Calculated properties

| formula | symmetry | theory | ΔH_f [eV atom⁻¹] |
|---|---|---|---|
| Bi(SeO3)Cl | P212121 | r2SCAN+rVV10 | -1.15 |